First-principles data

monoclinic HfO2, Zr_Hf–C_O complex, charge +1, spin 1/2, on the O site with 3 Hf at a mean 2.08 Å, about C1 symmetry, nucleus: O with 3 Hf at 2.04 to 2.10 Å, 2.75 Å from the atom with the most spin; r2SCAN on HSE06 geometries; quadrupole coupling eQVzz/h of ¹⁷O: -0.74 MHz; net spin on the atom (in its Voronoi cell): 0.029 electrons
m-ZrO2, Y_Zr–N_O complex, charge -1, spin 1/2, on the O site with 4 Zr at a mean 2.21 Å, about C1 symmetry, nucleus: O with 4 Zr at 2.14 to 2.34 Å, 2.62 Å from the atom with the most spin; r2SCAN on HSE06 geometries (remark: this charge is never the stable one); quadrupole coupling eQVzz/h of ¹⁷O: -0.82 MHz; net spin on the atom (in its Voronoi cell): 0.034 electrons
corundum (Al2O3), Pd_Al defect, charge -2, spin 1/2, about C1 symmetry, nucleus: O with 3 Al at 1.77 to 1.86 Å and 1 Pd at 2.10 Å, 2.1 Å from the atom with the most spin; HSE06 (remark: the sign means little, as η is near 1); quadrupole coupling eQVzz/h of ¹⁷O: 1.90 MHz; field-gradient asymmetry η: 0.98
ordered Hf0.5Zr0.5O2 (Pc), W_Hf–La_Zr complex, polar orthorhombic phase, Hf and Zr in alternate (001) planes, charge -2, spin 3/2, about C1 symmetry, nucleus: O with 1 Hf at 2.05 Å, 1 W at 2.11 Å, 1 Zr at 2.18 Å and 1 La at 2.83 Å, 2.11 Å from the atom with the most spin; PBEsol on HSE06 geometries (remark: the sign means little, as η is near 1); quadrupole coupling eQVzz/h of ¹⁷O: -1.90 MHz